Computed values

Calculations on FeCo₃P₄ (Pm) with DFT (r2SCAN) yield a net magnetic moment μ of 0.04 μB/atom.